Calculated properties

DFT (r2SCAN) predicts that La2Co2Te [P6_3/mmc] has a mean Bader basin volume (La) of 23.5 Å³, a mean Bader basin volume (Co) of 20.4 Å³ and a mean Bader basin volume (Te) of 40.7 Å³.
DFT (r2SCAN) predicts that Ta3Nb6W [P2_1/m] has a mean Bader basin volume (Ta) of 18.8 Å³, a mean Bader basin volume (Nb) of 16.8 Å³ and a mean Bader basin volume (W) of 20.6 Å³.
DFT (r2SCAN) predicts that Ti5RhIr6 [Immm] has a mean Bader basin volume (Ti) of 8.6 Å³, a mean Bader basin volume (Rh) of 15.4 Å³ and a mean Bader basin volume (Ir) of 19.6 Å³.
DFT (r2SCAN) gives La3CuIn3 [C2/m] a mean Bader basin volume (La) of 26.8 Å³, a mean Bader basin volume (Cu) of 22.1 Å³ and a mean Bader basin volume (In) of 34.3 Å³.
DFT (r2SCAN) predicts that Ba4MnPa3O12 [Im-3m] has a mean Bader basin volume (Ba) of 25.0 Å³, a mean Bader basin volume (Mn) of 10.5 Å³, a mean Bader basin volume (Pa) of 15.4 Å³ and a mean Bader basin volume (O) of 15.2 Å³.
r2SCAN+U gives Li4Cr2Si3O10 [C2/c] a mean Bader basin volume (Li) of 3.3 Å³, a mean Bader basin volume (Cr) of 11.3 Å³, a mean Bader basin volume (Si) of 2.8 Å³ and a mean Bader basin volume (O) of 16.3 Å³.
DFT (r2SCAN) predicts that La3Au2Si3 [Cmcm] has a mean Bader basin volume (La) of 23.0 Å³, a mean Bader basin volume (Au) of 26.8 Å³ and a mean Bader basin volume (Si) of 23.7 Å³.
DFT (r2SCAN) gives Cs3Re2OF10 [I4/mmm] a mean Bader basin volume (Cs) of 35.3 Å³, a mean Bader basin volume (Re) of 10.9 Å³, a mean Bader basin volume (O) of 15.1 Å³ and a mean Bader basin volume (F) of 16.5 Å³.
DFT (r2SCAN) gives Ag4Zn3Ga4 [Pmmm] a mean Bader basin volume (Ag) of 18.0 Å³, a mean Bader basin volume (Zn) of 14.0 Å³ and a mean Bader basin volume (Ga) of 17.4 Å³.
DFT (r2SCAN) gives Y2MnC2 [C2/m] a mean Bader basin volume (Y) of 15.6 Å³, a mean Bader basin volume (Mn) of 16.8 Å³ and a mean Bader basin volume (C) of 16.9 Å³.
r2SCAN+rVV10 predicts that Bi3Te4 [Cmmm] has a mean Bader basin volume (Bi) of 27.9 Å³ and a mean Bader basin volume (Te) of 41.4 Å³.
DFT (r2SCAN) gives SrAl2O(BO3)2 [R-3c] a mean Bader basin volume (Sr) of 16.8 Å³, a mean Bader basin volume (Al) of 3.6 Å³, a mean Bader basin volume (B) of 1.6 Å³ and a mean Bader basin volume (O) of 18.3 Å³.
r2SCAN+U+rVV10 gives Na2MnCl5 [Cmcm] a mean Bader basin volume (Na) of 9.3 Å³, a mean Bader basin volume (Mn) of 9.8 Å³ and a mean Bader basin volume (Cl) of 32.8 Å³.
r2SCAN+rVV10 predicts that rock-salt NpBi has a mean Bader basin volume (Np) of 25.2 Å³ and a mean Bader basin volume (Bi) of 41.8 Å³.
DFT (r2SCAN) predicts that Fe6Pd12Zn [R-3] has a mean Bader basin volume (Fe) of 11.1 Å³, a mean Bader basin volume (Pd) of 15.9 Å³ and a mean Bader basin volume (Zn) of 11.5 Å³.
r2SCAN+rVV10 predicts that Rb3Sc2HfTe6 [C2/m] has a mean Bader basin volume (Rb) of 28.8 Å³, a mean Bader basin volume (Sc) of 12.3 Å³, a mean Bader basin volume (Hf) of 15.7 Å³ and a mean Bader basin volume (Te) of 44.9 Å³.
r2SCAN+rVV10 gives Cs3SnCl7 [P4/mbm] a mean Bader basin volume (Cs) of 39.0 Å³, a mean Bader basin volume (Sn) of 12.2 Å³ and a mean Bader basin volume (Cl) of 33.4 Å³.
DFT (r2SCAN) predicts that Ni3RhAl4 [P4/mmm] has a mean Bader basin volume (Ni) of 17.7 Å³, a mean Bader basin volume (Rh) of 21.4 Å³ and a mean Bader basin volume (Al) of 5.6 Å³.
DFT (r2SCAN) predicts that ZrPd15Bi4 [P4/mmm] has a mean Bader basin volume (Zr) of 12.5 Å³, a mean Bader basin volume (Pd) of 16.8 Å³ and a mean Bader basin volume (Bi) of 19.0 Å³.
DFT (r2SCAN) gives Au4Al [Cmmm] a mean Bader basin volume (Au) of 21.3 Å³ and a mean Bader basin volume (Al) of 5.2 Å³.
DFT (r2SCAN) predicts that TlH2Cl3 [C2/c] has a mean Bader basin volume (Tl) of 32.4 Å³, a mean Bader basin volume (H) of 3.1 Å³ and a mean Bader basin volume (Cl) of 32.7 Å³.
DFT (r2SCAN) predicts that Sr2MgPd3Al4 [P-4m2] has a mean Bader basin volume (Sr) of 18.8 Å³, a mean Bader basin volume (Mg) of 7.6 Å³, a mean Bader basin volume (Pd) of 32.9 Å³ and a mean Bader basin volume (Al) of 16.5 Å³.
DFT (r2SCAN) gives SrAcB12 [Fm-3m] a mean Bader basin volume (Sr) of 16.7 Å³, a mean Bader basin volume (Ac) of 21.7 Å³ and a mean Bader basin volume (B) of 9.1 Å³.
r2SCAN+U predicts that Tl2YNpCl8 [P2/m] has a mean Bader basin volume (Tl) of 33.1 Å³, a mean Bader basin volume (Y) of 14.2 Å³, a mean Bader basin volume (Np) of 21.7 Å³ and a mean Bader basin volume (Cl) of 35.6 Å³.